First-principles data

Q: What does r2SCAN on HSE06 geometries give for the C–Zr complex (C_O–Zr_Hf) in monoclinic hafnia (charge +1, spin 1/2, on the O site with 3 Hf at a mean 2.08 Å, about C1 symmetry, nucleus: O with 1 C at 1.45 Å, 2 Hf at 2.21 Å and 1 Zr at 2.22 Å, 1.45 Å from the atom with the most spin) (remark: in a test radical the isotropic part was over 25% off the all-electron value)?
A: The isotropic ¹⁷O hyperfine constant A_iso is -22.0 MHz and the ¹⁷O dipolar hyperfine coupling T (A∥ = a_iso + 2T) is -11.4 MHz.

Q: What does DD-PBE0 on HSE06 geometries give for Si on Zr's site next to Sr on Zr's site in monoclinic ZrO2 [P21/c] (charge -1, spin 1/2, about C1 symmetry, nucleus: O with 1 O at 2.11 Å and 3 Zr at 2.17 to 2.27 Å, with the most spin) (remark: this charge is never the stable one)?
A: The isotropic ¹⁷O hyperfine constant A_iso is -65.0 MHz, the ¹⁷O dipolar hyperfine coupling T (A∥ = a_iso + 2T) is -104 MHz, the quadrupolar coupling constant χ of oxygen-17 is -10.5 MHz and the atomic spin population (Voronoi partitioning) is 0.657 electrons.

Q: What does PBEsol on HSE06 geometries give for the C–Zr complex (C_O–Zr_Al) in α-aluminum oxide [#167] (charge 0, spin 1/2, about C1 symmetry, nucleus: O with 4 Al at 1.86 to 1.97 Å, 2.63 Å from the atom with the most spin)?
A: The isotropic ¹⁷O hyperfine constant A_iso is -19.7 MHz, the ¹⁷O dipolar hyperfine coupling T (A∥ = a_iso + 2T) is -5.60 MHz, the quadrupolar coupling constant χ of oxygen-17 is 2.01 MHz and the atomic spin population (Voronoi partitioning) is 0.037 electrons.

Q: What does r2SCAN on HSE06 geometries give for C on O's site next to Ti on Hf's site in HfZrO4 [Pc] (polar orthorhombic phase, Hf and Zr in alternate (001) planes, charge +1, spin 1/2, on the O site with 2 Hf and 1 Zr at a mean 2.11 Å, about C1 symmetry, nucleus: O with 1 C at 1.38 Å, 1 Ti at 1.98 Å and 1 Zr at 2.27 Å, 1.38 Å from the atom with the most spin) (remark: this charge is never the stable one; in a test radical the isotropic part was over 25% off the all-electron value)?
A: The isotropic ¹⁷O hyperfine constant A_iso is -27.9 MHz and the ¹⁷O dipolar hyperfine coupling T (A∥ = a_iso + 2T) is -24.6 MHz.